H_i near the a-Al$_{2}$O$_{3}$/a-InGaZn$_{4}$O$_{7}$ interface, z = 3.9 Å into a-Al$_{2}$O$_{3}$ (z = 0 at interface 1), nearest bonded atoms 1 O at q = +1 and 2 Al at q = -1 | HSE06 (remark: one site in one model; a metastable level; this method missed its lab check) | (0/-1) charge transition level above the VBM of amorphous InGaZn$_{4}$O$_{7}$ 1.78 eV | CTL (0/-1) depth below the a-InGaZn$_{4}$O$_{7}$ CBM 0.70 eV | (0/-1) charge transition level above the VBM of amorphous Al$_{2}$O$_{3}$ 1.85 eV | CTL (0/-1) depth below the a-Al$_{2}$O$_{3}$ CBM 3.59 eV
H added to a Zn vacancy near the interface of amorphous HfO$_{2}$ on amorphous InGaZn$_{4}$O$_{7}$, 2.2 angstroms inside the InGaZn$_{4}$O$_{7}$ (amorphous) from interface 1 | HSE06 (remark: one site in one model; a metastable level; the passivant doesn't stay bonded at the defect; the defect moves or rebonds away from this site; includes a wider rearrangement of the stack; this method missed its lab check) | (+2/+1) charge transition level above the VBM of amorphous InGaZn$_{4}$O$_{7}$ 1.43 eV